Calculated properties

B3NPAs (Cm), pressure: 10 GPa by MACE-MPA-0 (machine-learned potential) -> volume 10.1 Å³ per atom
HfTiW2Si4 (Pm) by r2SCAN meta-GGA -> volume 14.8 Å³ per atom
ZrHfO4 (C2/m) by r2SCAN meta-GGA -> volume 14.2 Å³ per atom
TaVCSi (R3m) by DFT-LDA -> volume 12.4 Å³ per atom